DFT results

monoclinic ordered AlP$_{0.8}$Sb$_{0.2}$ [Cm, monoclinic], (010) surface, 4.0 Å film; HSE06 hybrid DFT; ionization energy 6.23 eV
Mg2Al2S2Se3, neutral Al-on-Mg antisite in a sheet, 36-atom cell; DFT (PBEsol) (remark: doubtful); net spin moment of the cell 0.109 μB; largest spin moment on one atom 0.010 μB
orthorhombic BaH$_{4}$O$_{4}$P$_{2}$ [Ccce, orthorhombic], neutral Vac$_\text{H}$, 44-atom cell; DFT-LDA; net spin moment of the cell 1 μB; largest spin moment on one atom 0.225 μB
rhombohedral OSe$_{7}$Zr$_{5}$ [R3m, rhombohedral]; BLYP; density of states within about 0.4 eV of the Fermi level 0.348 states/eV per atom
BaRh2In5 [Immm], (010) surface, 19.5 Å film; HSE06 hybrid DFT; calculated band gap 0.00 eV
tetragonal Al$_{3}$FeMn$_{2}$ [P4/mmm, tetragonal], (110) surface, 6.0 Å film; DFT (PBEsol); surface energy 2.27 J/m2
cubic F$_{6}$Fr$_{3}$Ir [Fm$\bar{3}$m, cubic], (110) surface, 6.8 Å film; HSE12s (remark: doubtful: the cells may differ in a second way, such as a distortion that only some of them made, so their differences needn't come from the stated change); electron affinity 1.48 eV
tetragonal V$_{4}$W$_{5}$ [I4/mmm, tetragonal], Ti$_\text{V}$, 12.5% Ti; HSE06 hybrid DFT; density of states within about 0.4 eV of the Fermi level 0.670 states/eV per atom
NbIr, (001) film, about 10 Å thick, with Ta for the outermost Nb; rMS-RPBEl; work function 4.07 eV
cubic Ca$_{2}$Nb$_{2}$O$_{7}$ [Fd$\bar{3}$m, cubic], Mo$_\text{Nb}$, 1 in 8; r2SCAN meta-GGA; lattice constant a 10.42 Å; mean distance from the doped site to its 6 nearest neighbours 1.953 Å; change in volume per atom -0.350 %
Fe2P-type Pd$_{2}$Si, Mn$_\text{Si}$ (site 1 of 2), 16.7% Mn; DFT-LDA; density of states within about 0.4 eV of the Fermi level 0.351 states/eV per atom; spin polarisation near the Fermi level 9.21 %; net spin moment of the cell 4.587 μB; largest spin moment on one atom 3.851 μB
monoclinic PtS$_{5}$Sn$_{3}$Te$_{3}$ [Cm, monoclinic], neutral O$_\text{i}$, 24-atom cell, from the pure elements; HSE06+D3(BJ) (remark: doubtful: it includes the strain energy of another functional's geometry); formation energy -1.15 eV
rhombohedral B$_{2}$Co$_{3}$Zr [R$\bar{3}$m, rhombohedral], Ti$_\text{Zr}$ (site 1 of 2), 1 in 6; HSE06 hybrid DFT (remark: doubtful: it includes the strain energy of another functional's geometry); substitution energy 0.25 eV
rhombohedral O$_{12}$UY$_{6}$ [R$\bar{3}$, rhombohedral], N$_\text{O}$ (4-fold site), 1 in 24; MACE-MPA-0 (machine-learned potential); substitution energy 5.40 eV
Mg4Au3Ga [P4/mmm], (110) surface, 9.3 Å film; DFT (PBEsol) (remark: doubtful); density of states within about 0.2 eV of the Fermi level 0.301 states/eV per atom
rock-salt InTe, Cu$_\text{In}$, 1 in 16; r2SCAN meta-GGA (remark: doubtful); substitution energy 0.82 eV
monoclinic Mo$_{8}$TaW$_{2}$ [C2/m, monoclinic]; DFT-LDA (remark: doubtful: it includes the strain energy of another functional's geometry); formation energy -0.03 eV/atom
GdAu2Si2 [I4/mmm], (100) surface, 8.5 Å film; HSE06 hybrid DFT; work function 4.40 eV
monoclinic Se$_{4}$Ti$_{3}$ [C2/m, monoclinic], (010) surface, 5.2 Å film; optB88-vdW (remark: doubtful: it includes the strain energy of another functional's geometry); surface energy 0.81 J/m2
orthorhombic Al$_{4}$FeGa$_{2}$Zn$_{2}$ [Amm2, orthorhombic]; MS2 (remark: doubtful: it includes the strain energy of another functional's geometry); energy of mixing from FeZn2Al6 and FeZn2Ga6 in the P-62m structure -12.48 meV/atom
rhombohedral C$_{3}$OTi$_{4}$ [R$\bar{3}$m, rhombohedral], (11$\bar{2}$0) surface, 6.1 Å film; DFT (PBEsol); surface energy 3.36 J/m2
Sc4NS [C2/m], (010) surface, 10.0 Å film; r2SCAN meta-GGA; density of states within about 0.2 eV of the Fermi level 0.913 states/eV per atom
ordered Ba$_{0.5}$Sr$_{0.5}$F, (11$\bar{2}$0)-oriented film, about 9 Å thick (on the ordered crystal's own axes); r2SCAN meta-GGA; work function 2.21 eV
cubic RhSiV$_{6}$ [Pm$\bar{3}$, cubic]; HISS; density of states within about 0.4 eV of the Fermi level 0.656 states/eV per atom